First-principles data

[DFT-r2SCAN] Fe5Ni6Ge (Immm, no. 71): nearest-neighbour Fe–Ni distance = 2.44 Å, nearest-neighbour Ni–Ge distance = 2.47 Å, closest Fe–Fe contact distance = 2.50 Å
[DFT-r2SCAN] CrPd5Bi (P4/mmm): nearest-neighbour Cr–Pd distance = 2.76 Å, closest Pd–Pd contact distance = 2.76 Å, nearest-neighbour Pd–Bi distance = 2.77 Å
[r²SCAN+U+rVV10] Tl3CuMn2Cl8 (P-3m1, no. 164): nearest-neighbour Mn–Cl distance = 2.30 Å, nearest-neighbour Cu–Cl distance = 2.50 Å, nearest-neighbour Tl–Cl distance = 2.97 Å
[DFT-r2SCAN] Mg2ScTi3S8 (R-3m, no. 166): nearest-neighbour Mg–S distance = 2.42 Å, nearest-neighbour Ti–S distance = 2.50 Å, nearest-neighbour Sc–S distance = 2.57 Å
[r²SCAN+U] PaWO4 (I-4m2, no. 119): nearest-neighbour W–O distance = 2.12 Å, nearest-neighbour Pa–O distance = 2.18 Å
[r²SCAN+U+rVV10] InCrSnCl6 (P312, no. 149): nearest-neighbour Cr–Cl distance = 2.37 Å, nearest-neighbour Sn–Cl distance = 2.83 Å, nearest-neighbour In–Cl distance = 3.09 Å
[DFT-r2SCAN] LaNiAsN (P4/nmm, no. 129): nearest-neighbour As–N distance = 1.91 Å, nearest-neighbour Ni–As distance = 2.31 Å, nearest-neighbour La–N distance = 2.41 Å
[DFT-r2SCAN] V5GeSi2 (I4/mcm, no. 140): closest Si–Si contact distance = 2.33 Å, nearest-neighbour V–Si distance = 2.42 Å, nearest-neighbour V–Ge distance = 2.57 Å
[DFT-r2SCAN] Ca2MgPd2 (Immm, no. 71): nearest-neighbour Mg–Pd distance = 2.66 Å, nearest-neighbour Ca–Pd distance = 3.10 Å
[DFT-r2SCAN] Cu2MgSbS4 (I-42m, no. 121): nearest-neighbour Cu–S distance = 2.31 Å, nearest-neighbour Mg–S distance = 2.45 Å, nearest-neighbour Sb–S distance = 2.55 Å
[r²SCAN+rVV10] SrCaPtAl (R3m): nearest-neighbour Pt–Al distance = 2.48 Å, nearest-neighbour Ca–Al distance = 3.14 Å, nearest-neighbour Sr–Pt distance = 3.30 Å
[DFT-r2SCAN] TlMnTiS3 (Cmcm, no. 63): nearest-neighbour Mn–S distance = 2.31 Å, nearest-neighbour Ti–S distance = 2.51 Å, nearest-neighbour Tl–S distance = 3.16 Å